DFT results

ordered Ge0.5Si2.5N4 (space group Pm) by r²SCAN (remark: doubtful) => formation energy -1.13 eV atom⁻¹
In4SSe2Te (space group P3m1) by r²SCAN (remark: doubtful: it includes the strain energy of another functional's geometry) => formation energy -0.60 eV atom⁻¹
O6Pb2SnZr (space group R3m) by LDA => formation energy -2.17 eV atom⁻¹
GaGeNb3V3 (space group R3) by PET-OMAD-S (machine-learned potential) => formation energy -0.24 eV atom⁻¹
AlAsPTl (space group P3m1) by GGA-PBE => formation energy -0.14 eV atom⁻¹
As3GdNi5 (space group Cmcm) by PBE+U => formation energy -0.53 eV atom⁻¹
Zr4AlCd (space group P-6m2) by GGA-PBE (remark: doubtful: it includes the strain energy of another functional's geometry) => formation energy -0.19 eV atom⁻¹
MgZn3O4 (space group P4/mmm) by r²SCAN => formation energy -1.89 eV atom⁻¹
Ge2O8SiSn (space group Cmmm) by GGA-PBE (remark: doubtful: it includes the strain energy of another functional's geometry) => formation energy -1.78 eV atom⁻¹
Y2TiSiO7 (space group Cm) by MACE-MPA-0 (machine-learned potential) => formation energy -3.43 eV atom⁻¹
Al3N2Sb (space group P3m1) by PET-MAD-S 1.6 (machine-learned potential) => formation energy -0.86 eV atom⁻¹
N3NbTa2 (space group P-6) by GGA-PBEsol (remark: doubtful: it includes the strain energy of another functional's geometry) => formation energy -1.33 eV atom⁻¹
ordered Ta0.25Nb0.75Te2 (space group P3m1) by PBE+D3(BJ) => formation energy -0.42 eV atom⁻¹
MoTaSe4 (space group P-6m2) by rev-vdW-DF2 => formation energy -0.73 eV atom⁻¹
CrN2Zr (space group P4/mmm) by GGA-PBEsol => formation energy -1.14 eV atom⁻¹
CN2SSr6 (space group P4/mmm) by GGA-PBEsol => formation energy -0.37 eV atom⁻¹